First-principles data

At the DFT (r2SCAN) level, aluminum incorporated on the manganese sublattice (AlMn) in Ruddlesden–Popper Ca$_{3}$Mn$_{2}$O$_{7}$ [Cmc2$_{1}$] (with 12.5% aluminum) (remark: not the ground state) shows a total spin magnetic moment of the cell of 20 μ_B and a maximum spin magnetic moment on a single atom of 2.579 μ_B. According to r2SCAN+rVV10, silver incorporated on the cadmium sublattice (AgCd) (site 3 of 8) in Cd$_{4}$SSe$_{3}$ [P3m1] (sublattice concentration 1/24) (remark: doubtful: the moment doesn't fit the electron count, so bands are partly filled on this k-mesh) has a total spin magnetic moment of the cell of 0.505 μ_B and a maximum spin magnetic moment on a single atom of 0.078 μ_B. According to DFT (PBEsol), a neutral Al vacancy (site 1 of 2) in Al2TaNbO8 [Cm] (36-atom cell) has a total spin magnetic moment of the cell of 3 μ_B and a maximum spin magnetic moment on a single atom of 0.448 μ_B. According to hybrid DFT (HSE06), sodium incorporated on the zinc sublattice (NaZn) in rock-salt ZnO [Fm$\bar{3}$m] (sublattice concentration 1/27) (remark: doubtful) has a total spin magnetic moment of the cell of 1 μ_B. According to r2SCAN+rVV10, chromium incorporated on the molybdenum sublattice (CrMo) in Na$_{3}$MoCl$_{6}$ [P$\bar{3}$1c] (sublattice concentration 1/4) has a total spin magnetic moment of the cell of 12 μ_B and a maximum spin magnetic moment on a single atom of 2.831 μ_B. According to DFT (PBEsol), a neutral vacancy on the vanadium sublattice (v$_\text{V}$) (site 2 of 2) in Cs$_{2}$NaVF$_{6}$ [R$\bar{3}$m] (40-site supercell) has a total spin magnetic moment of the cell of 3 μ_B and a maximum spin magnetic moment on a single atom of 1.302 μ_B. At the MS-PBEl level, arsenic incorporated on the magnesium sublattice (AsMg) in Mg$_{2}$SiO$_{4}$ [I4$_{1}$/amd] (sublattice concentration 1/8) shows a total spin magnetic moment of the cell of 1 μ_B and a maximum spin magnetic moment on a single atom of 0.322 μ_B. According to r2SCAN+D3(BJ)-ATM, vanadium incorporated on the cadmium sublattice in Cu$_{2}$CdSiS$_{4}$ [Pmn2$_{1}$] (sublattice concentration 1/4) has a total spin magnetic moment of the cell of 3 μ_B and a maximum spin magnetic moment on a single atom of 2.343 μ_B. At the OFR2 level, Zr substituting for Sc in ScSi2TaO8 [I-4] (1 in 4) shows a total spin magnetic moment of the cell of 0.998 μ_B and a maximum spin magnetic moment on a single atom of 0.193 μ_B. At the DFT (PBEsol) level, rhodium incorporated on the tantalum sublattice (RhTa) in KTaO$_{3}$ [Pm$\bar{3}$m] (sublattice concentration 1/8) shows a total spin magnetic moment of the cell of 2 μ_B and a maximum spin magnetic moment on a single atom of 0.766 μ_B. According to mBEEF, neutral interstitial cobalt (Co$_\text{i}$) in half-Heusler NbCoGe (48-site supercell) (remark: doubtful: the moment doesn't fit the electron count, so bands are partly filled on this k-mesh) has a total spin magnetic moment of the cell of 2.557 μ_B and a maximum spin magnetic moment on a single atom of 1.587 μ_B. At the AM05 level, antimony incorporated on the copper sublattice (Sb$_\text{Cu}$) in ilmenite-type CuVO$_{3}$ [R$\bar{3}$] (sublattice concentration 1/8) shows a total spin magnetic moment of the cell of 2 μ_B and a maximum spin magnetic moment on a single atom of 0.833 μ_B.